DFT results

Formula  Symmetry  Case  Functional  Result
trigonal Ti2RuC2N  P-3m1, No. 164  with the lattice vectors of HfTi2C2N  LDA  density of states within about 0.2 eV of the Fermi level 0.781 states/eV per atom
Pt2Al3  P-3m1  -  r2SCAN  density of states within about 0.2 eV of the Fermi level 0.164 states/eV per atom; Drude plasma energy (mean over directions) 5.537 eV; Drude plasma energy (in the basal plane) 6.065 eV; Drude plasma energy (along c) 4.291 eV; resistivity times mean free path, ρλ (mean over directions) 17.30 10⁻¹⁶ Ω m²; resistivity times mean free path, ρλ (in the basal plane) 14.41 10⁻¹⁶ Ω m²
TaVN2  Pmm2  -  PBEsol  density of states within about 0.2 eV of the Fermi level 0.097 states/eV per atom; shear modulus (Hill average) 255.2 GPa; Young's modulus (Hill average) 615.0 GPa; Poisson's ratio (Hill average) 0.205; longitudinal speed of sound in a polycrystal 7.809 km/s; transverse speed of sound in a polycrystal 4.756 km/s
cubic Pd2Ca  Fd-3m, No. 227  with the lattice vectors of CaAl2  PBEsol  density of states within about 0.2 eV of the Fermi level 0.599 states/eV per atom
tetragonal sodium zinc antimonide  P4/nmm, No. 129  at 3 GPa  optB86b-vdW  density of states within about 0.2 eV of the Fermi level 0.094 states/eV per atom
NiAs-type SnCu  P63/mmc  -  r2SCAN  density of states within about 0.2 eV of the Fermi level 0.317 states/eV per atom; mean Fermi velocity 11.88 10⁵ m/s; Drude plasma energy (mean over directions) 8.280 eV; Drude plasma energy (in the basal plane) 8.579 eV; Drude plasma energy (along c) 7.647 eV; resistivity times mean free path, ρλ (mean over directions) 9.179 10⁻¹⁶ Ω m²
trigonal ordered GaP0.5Sb0.5  P3m1, No. 156  with the lattice vectors of Ga2PAs  PBE  density of states within about 0.2 eV of the Fermi level 0.039 states/eV per atom
rhombohedral ordered In0.5Al0.5P  R-3m, No. 166  with the lattice vectors of InGaP2  PBE  density of states within about 0.2 eV of the Fermi level 0.526 states/eV per atom; mean Fermi velocity 5.534 10⁵ m/s
face-centered cubic gold  -  -  LDA  density of states within about 0.2 eV of the Fermi level 0.280 states/eV per atom; mean Fermi velocity 13.46 10⁵ m/s
Ta2MoN3  P-6m2  -  PBEsol  density of states within about 0.2 eV of the Fermi level 0.392 states/eV per atom; shear modulus (Hill average) 205.2 GPa; Young's modulus (Hill average) 518.2 GPa; elastic constant C11 641.8 GPa; elastic constant C12 189.4 GPa; elastic constant C13 218.4 GPa
MoAl2  P6/mmm  -  PBEsol  density of states within about 0.2 eV of the Fermi level 0.539 states/eV per atom; mean Fermi velocity 3.988 10⁵ m/s; shear modulus (Hill average) 72.97 GPa; Young's modulus (Hill average) 190.5 GPa; elastic constant C11 253.1 GPa; elastic constant C12 134.0 GPa
tetragonal PtRuTa2  I4/mmm, No. 139  -  BLYP  density of states within about 0.2 eV of the Fermi level 0.736 states/eV per atom; mean Fermi velocity 5.375 10⁵ m/s